Simulation summary

rev-vdW-DF2 predicts that the band of the bend of OH bonded to Si (mixed with the Si-O stretch of OH bonded to Si; motion of the slab's own bonds; 3 modes per cell) at the reacting site before the step O-HfBr3* + H2O → O-HfBr2(OH)* + HBr (earlier: HfBr4 binds at O-H and loses Br as HBr) on Q³ α-cristobalite SiO2(101) surface (4.9 SiOH nm⁻²) (1.6 nm² per periodic cell) (remark: such values missed their lab check in r2SCAN+rVV10; less sure, as it couples to atoms that were held) has an intensity-weighted band centre (harmonic) of 855 cm⁻¹.

r²SCAN+rVV10 on r²SCAN geometries predicts that an extra La atom in amorphous SiO2 of low density (charge +1, mean over cells) (remark: not checked against measurements; the glass is a bond-switching model; a lower path may be missing; charge or spin leaves the guest in some cells) has a migration energy barrier to a distance of 10 Å, referenced to the lowest site of 2.90 eV.